Calculated properties

Compound & Space group & Method & Remark & E$_{mix}$ (ref. Ti$_4$Zn and Hf$_4$Zn, both I4/mmm) [meV/atom] \\
\hline
Hf3Ti5Zn2 & Amm2 & BEEF-vdW & doubtful: it includes the strain energy of another functional's geometry & 28.84 \\